Calculated properties

| Formula | Space group | System | Theory | Work function [eV] |
|---|---|---|---|---|
| TaPd<sub>3</sub>(001) | Pmmn, #59 | t<sub>film</sub> = 9.7 Å | MS-PBEl | 4.70 |